DFT results

amorphous In-Zn oxide (In:Zn = 2:1), O atom (bonded to 3 In and 1 Zn at 2.03 to 2.38 Å), defect-free, quenched sample 3 by LAK on r²SCAN geometries (remark: such values missed their lab check; a learned potential made the glass) → electric quadrupole coupling constant C_Q of the O-17 nucleus 2.16 MHz
H interstitial near the Si3N4/GaN(1-100) interface, on the a-Si3N4 side, 1.3 Å from interface 2, bonds: 1 N at charge +1, 1 Si at charge -1 by HSE06 (remark: one site in one model; one charge is only metastable; its depth differs with its charge; this method missed its lab check; includes rebonding) → mass-weighted structural difference between the equilibrium geometries in charge states +1 and -1 5.7 amu^½ Å